First-principles data

r2SCAN predicts that Mg5Pt4In intermetallic (#123) has an average Bader volume per Mg atom of 5.5 Å^3, an average Bader volume per Pt atom of 27.1 Å^3 and an average Bader volume per In atom of 31.8 Å^3.
r2SCAN predicts that lanthanum iridium fluoride (LaIrF6) (#225) has an average Bader volume per La atom of 19.7 Å^3, an average Bader volume per Ir atom of 14.2 Å^3 and an average Bader volume per F atom of 16.5 Å^3.
r2SCAN gives FeNi6Pt12 intermetallic (#148) an average Bader volume per Fe atom of 9.4 Å^3, an average Bader volume per Ni atom of 10.2 Å^3 and an average Bader volume per Pt atom of 16.2 Å^3.
r2SCAN gives Ag2Cr2SiS6 (#12) an average Bader volume per Ag atom of 25.7 Å^3, an average Bader volume per Cr atom of 9.5 Å^3, an average Bader volume per Si atom of 5.4 Å^3 and an average Bader volume per S atom of 23.9 Å^3.
r2SCAN+rVV10 gives CaSnGeCl6 (#102) an average Bader volume per Ca atom of 13.3 Å^3, an average Bader volume per Sn atom of 22.2 Å^3, an average Bader volume per Ge atom of 16.5 Å^3 and an average Bader volume per Cl atom of 33.8 Å^3.
r2SCAN predicts that Mg3Ni2Pd (P4/mmm) has an average Bader volume per Mg atom of 5.4 Å^3, an average Bader volume per Ni atom of 22.5 Å^3 and an average Bader volume per Pd atom of 25.2 Å^3.
r2SCAN gives LaCuAgSn2 intermetallic (#119) an average Bader volume per La atom of 24.6 Å^3, an average Bader volume per Cu atom of 17.5 Å^3, an average Bader volume per Ag atom of 21.7 Å^3 and an average Bader volume per Sn atom of 26.3 Å^3.
r2SCAN+rVV10 gives cesium thallium oxide (CsTlO) (#12) an average Bader volume per Cs atom of 35.0 Å^3, an average Bader volume per Tl atom of 32.5 Å^3 and an average Bader volume per O atom of 14.8 Å^3.
r2SCAN gives Ag4SO4 (#121) an average Bader volume per Ag atom of 20.0 Å^3, an average Bader volume per S atom of 3.6 Å^3 and an average Bader volume per O atom of 13.8 Å^3.
r2SCAN predicts that Mn2Co2NiPtAl2 (#115) has an average Bader volume per Mn atom of 10.5 Å^3, an average Bader volume per Co atom of 14.3 Å^3, an average Bader volume per Ni atom of 16.0 Å^3, an average Bader volume per Pt atom of 23.0 Å^3 and an average Bader volume per Al atom of 5.8 Å^3.
r2SCAN predicts that BaTaSbO6 (#163) has an average Bader volume per Ba atom of 26.0 Å^3, an average Bader volume per Ta atom of 9.2 Å^3, an average Bader volume per Sb atom of 9.1 Å^3 and an average Bader volume per O atom of 16.3 Å^3.
r2SCAN gives Ti8C3Sb2N3 (#164) an average Bader volume per Ti atom of 8.8 Å^3, an average Bader volume per C atom of 13.0 Å^3, an average Bader volume per Sb atom of 24.7 Å^3 and an average Bader volume per N atom of 11.9 Å^3.
r2SCAN+rVV10 gives C8H4FN3O3 (#2) an average Bader volume per C atom of 8.3 Å^3, an average Bader volume per H atom of 4.7 Å^3, an average Bader volume per O atom of 16.5 Å^3, an average Bader volume per N atom of 12.1 Å^3 and an average Bader volume per F atom of 15.2 Å^3.
r2SCAN gives Sr2Ga2Si (C2/m) an average Bader volume per Sr atom of 21.1 Å^3, an average Bader volume per Ga atom of 30.5 Å^3 and an average Bader volume per Si atom of 29.6 Å^3.
r2SCAN+rVV10 gives rubidium plutonium tin telluride (RbPuSnTe3) (#11) an average Bader volume per Rb atom of 29.8 Å^3, an average Bader volume per Pu atom of 23.2 Å^3, an average Bader volume per Sn atom of 27.9 Å^3 and an average Bader volume per Te atom of 48.8 Å^3.
r2SCAN+rVV10 predicts that strontium gold arsenide (SrAu2As4) (#70) has an average Bader volume per Sr atom of 20.2 Å^3, an average Bader volume per Au atom of 28.9 Å^3 and an average Bader volume per As atom of 23.0 Å^3.